First-principles data

Cu₂GeV [#139] by r2SCAN meta-GGA → cell parameter a 3.585 Å, c 8.047 Å, density ρ 8.048 g cm⁻³, average nearest-neighbour interatomic distance 2.535 Å, shortest Ge nearest-neighbour distance 2.535 Å, distance from Ge to its farthest first-shell neighbor 2.695 Å